Simulation summary

We ran DFT-PBEsol on Au3Ag4 (space group Immm) and found that its B0 is 143 GPa. When the (110) face of ordered Cs0.2Rb0.8Br (space group #139) (t_film = 13.9 Å) is calculated with PET-OMat-S (machine-learned potential), the surface energy is 0.08 J/m2. We ran HISS on the neutral point defect Vac_In in InAl5As6 (space group #5) (48 atoms per supercell) and found that its calculated largest Eg near the Fermi energy is 1.138 eV, its calculated occupied-unoccupied gap is 0.890 eV, its net spin magnetic moment per cell is 3 Bohr magnetons and its largest atomic spin magnetic moment is 0.347 Bohr magnetons. We ran DFT (r2SCAN) on the (100) face of Hf2Nb3C2N3 (space group #12) (t_film = 13.8 Å) and found that its mean NN distance is 2.122 Å, its slab thickness d between the centres of the outermost atoms is 12.58 Å and its smallest interatomic separation is 1.958 Å. When ordered ZnS0.25Se0.25Te0.5 (space group #38) is calculated with Stillinger-Weber (force field), the polycrystalline shear modulus in the Voigt-Reuss-Hill approximation is 32.84 GPa, the polycrystalline Young's modulus (Hill) is 86.91 GPa, the max. Γ phonon freq. (computed cell) is 415.6 cm-1, the Poisson's ratio (Voigt–Reuss–Hill average) is 0.323, the polycrystalline longitudinal sound velocity is 4.905 km/s and the speed of sound (shear waves, polycrystal) is 2.506 km/s. We ran vdW-DF3-opt1 on Ta3WAl12 (space group #71) (remark: doubtful: it includes the strain energy of another functional's geometry) and found that its heat of formation is -0.25 eV atom⁻¹. When the neutral point defect Vac_La (site 3 of 4) in La10Sn4O3 (space group #139) (relative to the pure elements, supercell of 34 atoms) is calculated with DFT (r2SCAN), the defect formation enthalpy ΔHf is 2.50 eV. We ran DFT (r2SCAN) on Co2Zr3Ge4 (space group C2/m) and found that its average distance d_avg from Zr to the 6 nearest atoms is 2.819 Å. We ran sX-LDA on the (110) face of alpha-lithium magnesium nitride (space group #216) (t_film = 3.5 Å) (remark: doubtful: it includes the strain energy of another functional's geometry) and found that its surface energy is 1.47 J/m2. When the point defect Ta_Mo (site 1 of 2) in LiAlMo2O8 (lithium aluminum molybdate) (space group #2) (site fraction 1/8) is calculated with r2SCAN0 (remark: doubtful), the calculated largest Eg near the Fermi energy is 3.898 eV. When the point defect As_Au in Nb3Au2 (space group #139) (site fraction 1/10) is calculated with OFR2, the mean density of states in a window of roughly ±0.4 eV centred on EF is 0.615 states/eV per atom. When SrZn2F6 (space group #162) is calculated with DFT-PBEsol, the heat of formation is -2.85 eV atom⁻¹. When the (11-20) surface of Zr3NbAl2C2 (space group P3m1) (6.5 Å film) is calculated with r2SCAN+D3(BJ), the calculated bandgap energy is 0.00 eV. We ran DFT (LDA) on SnSTe (space group R3m) and found that its mean density of states in a window of roughly ±0.4 eV centred on EF is 0.328 states/eV per atom. When the point defect Re_W in HfWSi (space group #62) (site fraction 1/8) is calculated with hybrid DFT (HSE06), the mean density of states in a window of roughly ±0.4 eV centred on EF is 0.344 states/eV per atom. We ran MS2 on Cr2Ru (space group #227) and found that its mean density of states in a window of roughly ±0.4 eV centred on EF is 0.807 states/eV per atom. We ran DFT-PBEsol on the point defect Sn_Bi in Ca2BiAs (space group #123) (site fraction 1/8) and found that its substitutional energy is 0.24 eV. When the point defect Li_Mg in MgFeBi2O6 (space group #146) (site fraction 1/4) is calculated with hybrid DFT (HSE06), the net spin magnetic moment per cell is 9 Bohr magnetons and the largest atomic spin magnetic moment is 2.749 Bohr magnetons. When the (100) face of MgGaAs (space group #5) (t_film = 7.4 Å) is calculated with hybrid DFT (HSE06), the EA is 4.11 eV. We ran hybrid DFT (HSE06) on the neutral point defect Pd_Au in Pd9Au2Zn (space group #123) (relative to the pure elements, supercell of 24 atoms) (remark: doubtful: it includes the strain energy of another functional's geometry) and found that its defect formation enthalpy ΔHf is 0.25 eV. When a neutral Si vacancy (site 4 of 4) in SnSi4 (space group Imma) (50-atom cell, Si-rich) is calculated with MACE-MPA-0 (machine-learned potential), the defect formation enthalpy ΔHf is 1.28 eV. We ran PET-OMAD-S (machine-learned potential) on Rh3BSn (space group #140) (remark: without LO-TO splitting) and found that its top zone-centre optical mode is 644 cm-1. When a (110) film of BeGeN2 (about 7 Å thick (on the ordered crystal's own axes), with Ca for the outermost Be) is calculated with mTASK, the ionization potential is 2.16 eV. When the (10-10) face of Sc3O (space group #167) (t_film = 4.8 Å) is calculated with DFT (r2SCAN), the workfunction is 2.93 eV.